Task: estimate the DFT-r2SCAN result for BeAl2B28 (space group P1).
Answer: hole effective mass mh* at 2° from [010] 0.56 m_e, hole effective mass at 26° from the a* axis 0.59 m_e and m*h (∥ [101̄]) 3.3 m_e

Q: What does r2SCAN+U give for SrCoP₂O₇ (space group P2₁/c)?
A: The valence-band hole effective mass at an angle of 17° to a is 13 m_e and the mh* (17° from c*) is 39 m_e.

Q: What does DFT-r2SCAN give for ZnTiTeO₆ (space group P3̄1c)?
A: The effective hole mass parallel to the ab plane is 6.0 m_e and the c-axis hole effective mass is 4.3 m_e.

Q: What does r2SCAN+rVV10 give for C20H20MnN2O8 (space group P-1)?
A: The m*h (4° off [011]) is 16 m_e.

Task: estimate the DFT-r2SCAN result for Ag₂AuGaF₆ (space group C2/m).
Answer: m*h (10° off [101̄]) 2.0 m_e, m*h (9° off [101]) 4.4 m_e and hole eff. mass (b direction) 8.9 m_e

Q: What does r2SCAN+U give for TlMnAlF₆ (space group Imma)?
A: The hole eff. mass (b direction) is 45 m_e.

Q: What does DFT-r2SCAN give for Y₂As₄O₉ (space group P1̄)?
A: The mh* (12° from c*) is 0.91 m_e, the hole effective mass mh* at 15° from [010] is 3.7 m_e and the hole effective mass at 24° from the a* axis is 6.7 m_e.

Task: estimate the r2SCAN+rVV10 result for AgOF₂ (space group C2).
Answer: hole eff. mass (b direction) 9.0 m_e

Task: estimate the r2SCAN+rVV10 result for C₁₀H₁₂N₂O₄S (space group P1̄).
Answer: valence-band hole effective mass at an angle of 4° to a 3.3 m_e and mh* (3° from c*) 35 m_e

Task: estimate the DFT-r2SCAN result for Zn₄SiS₆ (space group Cc).
Answer: valence-band hole effective mass at an angle of 9° to a 0.55 m_e, hole eff. mass (b direction) 1.2 m_e and mh* (9° from c*) 2.1 m_e

Q: What does r2SCAN+U give for GeWO₄ (space group C2/c)?
A: The hole effective mass at 18° from the a* axis is 0.50 m_e, the hole eff. mass (18° from c) is 0.81 m_e and the hole eff. mass (b direction) is 1.7 m_e.

Q: What does r2SCAN+U+rVV10 give for BaAg2MnBr8 (space group P-1)?
A: The hole effective mass mh* at 8° from [010] is 4.3 m_e and the m*h (21° off [101]) is 9.1 m_e.

Q: What does r2SCAN+rVV10 give for Cs2GeI4 (space group I4/mmm)?
A: The effective hole mass parallel to the ab plane is 0.092 m_e.

Task: estimate the r2SCAN+rVV10 result for C4H10N2O (space group P21/c).
Answer: valence-band hole effective mass at an angle of 2° to a 12 m_e and hole eff. mass (b direction) 30 m_e

Task: estimate the DFT-r2SCAN result for CsZrF₅ (space group P4/mmm).
Answer: effective hole mass parallel to the ab plane 4.3 m_e

Q: What does DFT-r2SCAN give for Sr₆(BP₄O₁₆)(PO₄) (space group I4̄c2)?
A: The effective hole mass parallel to the ab plane is 24 m_e.

Task: estimate the DFT-r2SCAN result for GdTiSbO₆ (space group P312).
Answer: effective hole mass parallel to the ab plane 8.1 m_e and c-axis hole effective mass 1.9 m_e

Task: estimate the r2SCAN+rVV10 result for AlBr3 (space group C2/m).
Answer: m*h (3° off [101]) 0.85 m_e, hole eff. mass (b direction) 1.8 m_e and m*h (∥ [101̄]) 2.7 m_e

Task: estimate the r2SCAN+U result for Mn₃TiP₆Te₂O₂₄ (space group R3).
Answer: effective hole mass parallel to the ab plane 25 m_e and c-axis hole effective mass 6.9 m_e

Q: What does r2SCAN+rVV10 give for C₁₀H₁₂Br₁₀S₈ (space group P1̄)?
A: The hole effective mass at 19° from the a* axis is 0.99 m_e, the hole effective mass mh* at 18° from [010] is 3.9 m_e and the mh* (6° from c*) is 5.7 m_e.

Q: What does DFT-r2SCAN give for magnesium thioaluminate (space group I4̄)?
A: The effective hole mass parallel to the ab plane is 4.0 m_e and the c-axis hole effective mass is 5.3 m_e.

Task: estimate the r2SCAN+rVV10 result for barium zirconium trisulfide (space group C2/m).
Answer: hole eff. mass (b direction) 0.29 m_e, valence-band hole effective mass at an angle of 13° to a 1.8 m_e and mh* (13° from c*) 6.9 m_e

Q: What does r2SCAN+rVV10 give for Rb₄ZnSb₂ (space group R3̄m)?
A: The effective hole mass parallel to the ab plane is 2.3 m_e and the c-axis hole effective mass is 9.7 m_e.

Q: What does r2SCAN+U give for Sr₂CrSnO₆ (space group P4/mmm)?
A: The effective hole mass parallel to the ab plane is 2.3 m_e.

Q: What does r2SCAN+rVV10 give for PdRe₂O₈ (space group P3̄)?
A: The effective hole mass parallel to the ab plane is 3.0 m_e and the c-axis hole effective mass is 6.9 m_e.

Task: estimate the DFT-r2SCAN result for Rb₂NaRhH₆ (space group P3̄m1).
Answer: effective hole mass parallel to the ab plane 30 m_e

Task: estimate the DFT-r2SCAN result for AgScS₂ (space group P3m1).
Answer: effective hole mass parallel to the ab plane 0.59 m_e and c-axis hole effective mass 0.79 m_e

Task: estimate the r2SCAN+rVV10 result for Rb₂Cd₂PdCl₈ (space group C2/m).
Answer: hole eff. mass (15° from c) 7.8 m_e, hole effective mass at 15° from the a* axis 14 m_e and hole eff. mass (b direction) 15 m_e

Task: estimate the r2SCAN+rVV10 result for C₁₄H₁₁NO (space group P2₁).
Answer: hole eff. mass (b direction) 1.6 m_e and c-axis hole effective mass 3.5 m_e

Q: What does DFT-r2SCAN give for Pr₂Ta₃O₈Se₂ (space group Pnnm)?
A: The hole eff. mass (b direction) is 41 m_e and the a-axis hole effective mass is 46 m_e.

Q: What does r2SCAN+rVV10 give for Rb2Ca(SeO3)2 (space group R-3m)?
A: The effective hole mass parallel to the ab plane is 2.7 m_e and the c-axis hole effective mass is 0.88 m_e.

Q: What does r2SCAN+rVV10 give for ZnC₂H₆ (space group P2₁/c)?
A: The hole eff. mass (b direction) is 1.3 m_e, the hole eff. mass (13° from c) is 1.3 m_e and the hole effective mass at 13° from the a* axis is 6.3 m_e.